First-principles data

Calculations on the (320) surface of CdTiN2 (Pna21) with r2SCAN (remark: may be polar) yield a surface formation energy of 1.67 J/m2.

With HSE06, we obtain for LiSrGaAl2N4 (P42/m) a calculated bandgap energy of 4.08 eV.

With r2SCAN, we obtain for the barium yttrium oxide Ba3Y4O9 (P6322, hexagonal) a r2SCAN electronic dielectric constant of 3.89.

Calculations on the potassium sodium sulfide KNaS (Pnma, orthorhombic) with r2SCAN yield a density of 2.09 g cm⁻³, a formation energy ΔEcp relative to the most competing phases of -27 meV/atom and an atomisation energy per atom of 2.92 eV atom⁻¹.

With r²SCAN+rVV10, we obtain for the (10-11) facet of TlHg3Cd3GeAs3S12 (R3, rhombohedral) (remark: may be polar) a surface formation energy of 0.57 J/m2.

Calculations on the indium selenide In4Se3 (Pnnm, orthorhombic) with r2SCAN yield a density of 5.77 g cm⁻³, a formation energy ΔEcp relative to the most competing phases of 18 meV/atom and an atomisation energy per atom of 3.02 eV atom⁻¹.

Calculations on the iron aluminum silicide Fe8Al18Si5 (R-3, rhombohedral) with r2SCAN yield a shear modulus μ of 78 GPa and an elastic modulus (E) of 198 GPa.

With HSE06, we obtain for KMgHF2 (P-3m1, trigonal) a calculated minimum direct energy gap of 6.42 eV.